Calculated properties

Q: What does r²SCAN give for the K6O2Se(11-20) surface in #162 (10.3 Å thick film)?
A: The surface energy is 0.29 J/m².

Task: estimate the EV93 result for the ordered Sc0.5Ga0.25Al0.25N(010) surface in #12 (7.7 Å thick film).
Answer: theoretical smallest direct gap 1.195 eV